Simulation summary

Within DFT (PBEsol), In$_3$Si$_6$N$_{11}$ (space group P4bm, tetragonal) is found to have a cell volume per atom of 11.6 Å^3/atom.